Simulation summary

vacancy-compensated Y-doped Hf$_{0.5}$Zr$_{0.5}$O$_{2}$ in the antipolar Pbca structure, 6.25% Y on cation sites, 1.56% V_O on O sites, Hf$_{15}$Zr$_{15}$Y$_{2}$O$_{63}$ SQS supercell, one configuration, matched to the polar phase's (001) plane at +1% biaxial strain, own lowest-energy orientation by r2SCAN+rVV10 (remark: not checked against measurements) → shortest pseudocubic lattice parameter 4.996 Å, intermediate pseudo-cubic cell parameter 5.105 Å, longest pseudocubic lattice constant 5.315 Å